DFT results

PBEsol predicts that the (100) surface of Sc2SbBi (space group Pbcm) (8.3 Å film) has a work function φ of 4.38 eV. r2SCAN predicts that the (110) surface of BaSrMgIn (space group F$\bar{4}$3m, cubic) (8.8-Å-thick slab) has a work function φ of 2.87 eV.